Task: estimate the LAK on r²SCAN geometries result for an In atom (bonded to 5 O; to 6 O without the defect; 3.71 Å from the defect) at an O vacancy (charge +2; the missing O was bonded to 2 In and 2 Zn; nearest metals In at 2.0 Å, Zn at 2.4 Å, In at 2.7 Å, Zn at 2.8 Å and In at 3.4 Å) in amorphous oxide with a metal composition of In:Ga:Zn = 4:1:1 (remark: such values missed their lab check, which had only other elements; a learned potential made the glass; includes a lasting rearrangement of the glass; the sign means little, as η is near 1).
Answer: quadrupole coupling constant C_Q of ¹¹⁵In -100 MHz

Q: What does r²SCAN give for an In atom (bonded to 6 O; 3.84 Å from the defect) at an O vacancy (charge 0; the missing O was bonded to 2 Ga and 3 Zn; nearest metals Zn at 1.7 Å, Ga at 1.7 Å, Ga at 2.3 Å, Zn at 2.4 Å and Zn at 2.5 Å) in amorphous InGaZnO4 of low density (5.53 g/cm³) (remark: such values missed their lab check, which had only other elements; a learned potential made the glass)?
A: The quadrupole coupling constant C_Q of ¹¹⁵In is -132 MHz and the ηQ is 0.39.

Q: What does HSE06 on r²SCAN geometries give for an In atom (bonded to 5 O at 2.03 to 2.34 Å) in amorphous oxide with a metal composition of In:Ga:Zn = 3:2:1 (no defects, quench #1) (remark: such values missed their lab check, which had only other elements; a learned potential made the glass)?
A: The quadrupole coupling constant C_Q of ¹¹⁵In is 188 MHz.

Task: estimate the LAK on r²SCAN geometries result for an In atom (bonded to 5 O; 3.92 Å from the defect) at interstitial H (charge +1; as a hydroxyl; nearest metals Ga at 2.4 Å, Ga at 2.5 Å, Ga at 2.6 Å, Ga at 2.6 Å and In at 2.7 Å) in amorphous oxide with a metal composition of In:Ga:Zn = 1:4:1 (remark: such values missed their lab check, which had only other elements; a learned potential made the glass).
Answer: quadrupole coupling constant C_Q of ¹¹⁵In -279 MHz

Q: What does HSE06 on r²SCAN geometries give for an In atom (bonded to 5 O; 3.50 Å from the defect) at an O vacancy holding two H (charge +2; as one H on metal and a hydroxyl; the missing O was bonded to 2 In, 1 Ga and 1 Zn; nearest metals Zn at 1.9 Å, In at 2.2 Å, Ga at 2.4 Å, In at 2.6 Å and Zn at 3.2 Å) in amorphous oxide with a metal composition of In:Ga:Zn = 2:1:2 (remark: such values missed their lab check, which had only other elements; a learned potential made the glass)?
A: The quadrupole coupling constant C_Q of ¹¹⁵In is 326 MHz.

Q: What does LAK on r²SCAN geometries give for an In atom (bonded to 6 O; 2.87 Å from the defect) at an O vacancy holding two H (charge 0; as two H on metals; the missing O was bonded to 4 In; nearest metals In at 2.0 Å, In at 2.2 Å, In at 2.3 Å, In at 2.6 Å and In at 3.7 Å) in a-In2O3 (remark: such values missed their lab check, which had only other elements; a learned potential made the glass)?
A: The quadrupole coupling constant C_Q of ¹¹⁵In is 154 MHz.

Task: estimate the HSE06 on r²SCAN geometries result for an In atom (bonded to 5 O; 3.36 Å from the defect) at interstitial H (charge +1; as a hydroxyl; nearest metals Ga at 2.3 Å, Zn at 2.5 Å, In at 2.7 Å, Ga at 2.7 Å and Zn at 2.8 Å) in amorphous In-Ga-Zn oxide (In:Ga:Zn = 2:1:1) (remark: such values missed their lab check, which had only other elements; a learned potential made the glass).
Answer: quadrupole coupling constant C_Q of ¹¹⁵In 95 MHz

Task: estimate the HSE06 on r²SCAN geometries result for an In atom (bonded to 5 O; to 6 O without the defect; 2.32 Å from the defect) at an O vacancy holding one H (charge +1; as H on metal; the missing O was bonded to 1 In and 3 Zn; nearest metals Zn at 1.6 Å, Zn at 2.3 Å, In at 2.3 Å, Zn at 2.9 Å and Zn at 3.6 Å) in amorphous In-Zn oxide (In:Zn = 1:2) (remark: such values missed their lab check, which had only other elements; a learned potential made the glass; includes a lasting rearrangement of the glass; the sign means little, as η is near 1).
Answer: quadrupole coupling constant C_Q of ¹¹⁵In 299 MHz

Task: estimate the r²SCAN with semicore states result for an In atom (bonded to 6 O at 2.10 to 2.61 Å) in amorphous oxide with a metal composition of In:Ga:Zn = 3:1:1 (no defects, quench #3) (remark: such values missed their lab check, which had only other elements; a learned potential made the glass; the sign means little, as η is near 1).
Answer: quadrupole coupling constant C_Q of ¹¹⁵In 163 MHz

Task: estimate the r²SCAN result for an In atom (bonded to 5 O; 2.67 Å from the defect) at an O vacancy holding one H (charge -1; as H on metal; the missing O was bonded to 2 In and 2 Ga; nearest metals Ga at 1.9 Å, Ga at 2.4 Å, In at 2.5 Å, In at 2.6 Å and In at 2.7 Å) in amorphous In-Ga oxide (In:Ga = 1:2) (remark: such values missed their lab check, which had only other elements; a learned potential made the glass; metals trap two of the electrons, and in HSE06 such forms are almost never as stable as charge +1).
Answer: quadrupole coupling constant C_Q of ¹¹⁵In 474 MHz and ηQ 0.65

Task: estimate the LAK on r²SCAN geometries result for an In atom (bonded to 5 O and 1 H; to 6 O without the defect; 2.30 Å from the defect) at an O vacancy holding one H (charge +1; as H on metal; the missing O was bonded to 4 In; nearest metals In at 1.9 Å, In at 2.3 Å, In at 2.3 Å, In at 2.4 Å and In at 3.8 Å) in amorphous In-Ga-Zn oxide (In:Ga:Zn = 5:1:6) (remark: such values missed their lab check, which had only other elements; a learned potential made the glass).
Answer: quadrupole coupling constant C_Q of ¹¹⁵In -262 MHz

Q: What does r²SCAN give for an In atom (bonded to 5 O; 2.62 Å from the defect) at interstitial H (charge -1; as a hydroxyl; nearest metals In at 2.6 Å, In at 2.6 Å, In at 2.6 Å, In at 2.8 Å and In at 3.1 Å) in a-In-Ga-O (cation ratio In:Ga = 3:1) (remark: such values missed their lab check, which had only other elements; a learned potential made the glass; it may ionize in a larger cell; metals trap two of the electrons, and in HSE06 such forms are almost never as stable as charge +1; includes a lasting rearrangement of the glass; the sign means little, as η is near 1)?
A: The quadrupole coupling constant C_Q of ¹¹⁵In is -103 MHz and the ηQ is 0.97.

Task: estimate the HSE06 on r²SCAN geometries result for an In atom (bonded to 5 O; 3.76 Å from the defect) at an O vacancy (charge +2; the missing O was bonded to 4 In; nearest metals In at 2.1 Å, In at 2.3 Å, In at 2.3 Å, In at 2.6 Å and Zn at 3.0 Å) in a-In-Zn-O (cation ratio In:Zn = 1:1) (remark: such values missed their lab check, which had only other elements; a learned potential made the glass).
Answer: quadrupole coupling constant C_Q of ¹¹⁵In -205 MHz

Task: estimate the HSE06 on r²SCAN geometries result for an In atom (bonded to 5 O; 3.01 Å from the defect) at interstitial H (charge -1; as a hydroxyl; nearest metals Ga at 2.4 Å, In at 2.4 Å, In at 2.7 Å, Ga at 2.9 Å and In at 2.9 Å) in amorphous In-Ga-Zn oxide (In:Ga:Zn = 5:1:3) (remark: such values missed their lab check, which had only other elements; a learned potential made the glass; the structure isn't a minimum in HSE06; metals trap two of the electrons, and in HSE06 such forms are almost never as stable as charge +1; includes a lasting rearrangement of the glass).
Answer: quadrupole coupling constant C_Q of ¹¹⁵In 162 MHz

Task: estimate the r²SCAN result for an In atom (bonded to 6 O; 2.81 Å from the defect) at interstitial H (charge +1; as a hydroxyl; nearest metals Ga at 2.5 Å, Zn at 2.6 Å, In at 2.8 Å, In at 2.8 Å and In at 3.0 Å) in amorphous oxide with a metal composition of In:Ga:Zn = 2:2:1 (remark: such values missed their lab check, which had only other elements; a learned potential made the glass).
Answer: quadrupole coupling constant C_Q of ¹¹⁵In -268 MHz and ηQ 0.74

Task: estimate the LAK on r²SCAN geometries result for an In atom (bonded to 5 O; to 6 O without the defect; 2.10 Å from the defect) at an O vacancy holding one H (charge -1; as H on metal; the missing O was bonded to 3 In and 1 Zn; nearest metals In at 1.7 Å, In at 2.1 Å, In at 2.5 Å, In at 2.7 Å and Zn at 3.7 Å) in amorphous oxide with a metal composition of In:Ga:Zn = 3:1:2 (remark: such values missed their lab check, which had only other elements; a learned potential made the glass; it may ionize in a larger cell; metals trap two of the electrons, and in HSE06 such forms are almost never as stable as charge +1; the sign means little, as η is near 1).
Answer: quadrupole coupling constant C_Q of ¹¹⁵In 195 MHz

Task: estimate the LAK on r²SCAN geometries result for an In atom (neighbours O at 2.12, 2.15, 2.20, 2.21 and 2.30 Å; nearest metal In at 3.16 Å; 3.34 Å from the defect) at an O vacancy (charge +2; the missing O was bonded to 3 In; nearest metals In at 2.0 Å, In at 2.3 Å, In at 2.7 Å, In at 3.2 Å and In at 3.3 Å) in amorphous In-Zn oxide (In:Zn = 5:1) (remark: such values missed their lab check, which had only other elements; a learned potential made the glass).
Answer: quadrupole coupling constant C_Q of ¹¹⁵In -225 MHz and ηQ 0.63

Task: estimate the HSE06 on r²SCAN geometries result for an In atom (bonded to 6 O; 3.59 Å from the defect) at an O vacancy holding two H (charge +2; as one H on metal and a hydroxyl; the missing O was bonded to 1 In and 3 Zn; nearest metals Zn at 2.0 Å, Zn at 2.3 Å, Zn at 2.4 Å, In at 2.4 Å and Zn at 3.2 Å) in a-In-Zn-O (cation ratio In:Zn = 1:3) (remark: such values missed their lab check, which had only other elements; a learned potential made the glass; the sign means little, as η is near 1).
Answer: quadrupole coupling constant C_Q of ¹¹⁵In -113 MHz

Task: estimate the r²SCAN result for an In atom (bonded to 4 O; to 5 O without the defect; 3.55 Å from the defect) at an O vacancy holding two H (charge +2; as one H on metal and a hydroxyl; the missing O was bonded to 1 In and 2 Ga; nearest metals Ga at 1.8 Å, Ga at 1.9 Å, In at 2.4 Å, Ga at 3.4 Å and In at 3.8 Å) in a-In-Ga-O (cation ratio In:Ga = 1:1) (remark: such values missed their lab check, which had only other elements; a learned potential made the glass; the sign means little, as η is near 1).
Answer: quadrupole coupling constant C_Q of ¹¹⁵In -284 MHz and ηQ 0.93

Task: estimate the r²SCAN result for an In atom (bonded to 5 O; 3.73 Å from the defect) at an O vacancy (charge 0; the missing O was bonded to 2 Ga and 1 Zn; nearest metals Ga at 1.5 Å, Ga at 1.6 Å, Zn at 2.1 Å, Zn at 3.4 Å and Ga at 3.5 Å) in amorphous oxide with a metal composition of In:Ga:Zn = 1:2:1 (remark: such values missed their lab check, which had only other elements; a learned potential made the glass).
Answer: quadrupole coupling constant C_Q of ¹¹⁵In 233 MHz and ηQ 0.41

Q: What does HSE06 on r²SCAN geometries give for an In atom (bonded to 6 O; 3.94 Å from the defect) at interstitial H (charge -1; as H on metal; nearest metals Zn at 1.7 Å, Zn at 1.7 Å, In at 2.7 Å, In at 3.0 Å and Zn at 3.0 Å) in a-In-Zn-O (cation ratio In:Zn = 1:5) (remark: such values missed their lab check, which had only other elements; a learned potential made the glass; usually not the lowest form at this charge)?
A: The quadrupole coupling constant C_Q of ¹¹⁵In is 154 MHz.

Task: estimate the HSE06 on r²SCAN geometries result for an In atom (bonded to 6 O; 3.56 Å from the defect) at an O vacancy holding two H (charge +2; as one H on metal and a hydroxyl; the missing O was bonded to 4 In; nearest metals In at 2.1 Å, In at 2.2 Å, In at 2.7 Å, In at 3.1 Å and In at 3.5 Å) in amorphous In-Zn oxide (In:Zn = 2:1) (remark: such values missed their lab check, which had only other elements; a learned potential made the glass).
Answer: quadrupole coupling constant C_Q of ¹¹⁵In -67 MHz

Task: estimate the LAK on r²SCAN geometries result for an In atom (bonded to 6 O at 2.05 to 2.51 Å) in amorphous oxide with a metal composition of In:Ga:Zn = 4:2:3 (no defects, quench #2) (remark: such values missed their lab check, which had only other elements; a learned potential made the glass).
Answer: quadrupole coupling constant C_Q of ¹¹⁵In 322 MHz

Task: estimate the LAK on r²SCAN geometries result for an In atom (bonded to 5 O; 2.61 Å from the defect) at interstitial H (charge -1; as H on metal; nearest metals In at 1.9 Å, Ga at 2.4 Å, In at 2.6 Å, Ga at 2.9 Å and In at 3.0 Å) in a-In-Ga-O (cation ratio In:Ga = 2:1) (remark: such values missed their lab check, which had only other elements; a learned potential made the glass; usually not the lowest form at this charge).
Answer: quadrupole coupling constant C_Q of ¹¹⁵In 177 MHz